Simulation summary

We ran r²SCAN-L on the (001) surface of CaZnP [C2/m] (6.3 Å film) (remark: doubtful: it includes the strain energy of another functional's geometry) and found that its surface energy is 0.6 J m-2.